orthorhombic CdMgO2 (space group Pna2_1) (wavelength: 193) was studied in DFT-HSE06, where its real part of the complex refractive index at 193 nm from HSE06 bands equals 1.85 and its optical birefringence at a wavelength of 193 nm based on the HSE06 electronic structure equals 0.088.
Within DFT-HSE06, monoclinic Sc2SnTe4 (space group C2/m) (wavelength: 193) is found to have a real part of the complex refractive index at 193 nm from HSE06 bands of 1.27 and an optical birefringence at a wavelength of 193 nm based on the HSE06 electronic structure of 0.246.
tetragonal GdNO4 (space group P-42_1m) (wavelength: 193) was studied in DFT-HSE06, where its real part of the complex refractive index at 193 nm from HSE06 bands equals 2.31 and its optical birefringence at a wavelength of 193 nm based on the HSE06 electronic structure equals 0.747.
Within DFT-HSE06, rhombohedral F8Mn3Tl2 (space group R-3m) (wavelength: 193) is found to have a real part of the complex refractive index at 193 nm from HSE06 bands of 1.81 and an optical birefringence at a wavelength of 193 nm based on the HSE06 electronic structure of 0.209.
CrVO4-type O4PTi (wavelength: 193) was studied in DFT-HSE06, where its real part of the complex refractive index at 193 nm from HSE06 bands equals 2.28 and its optical birefringence at a wavelength of 193 nm based on the HSE06 electronic structure equals 0.608.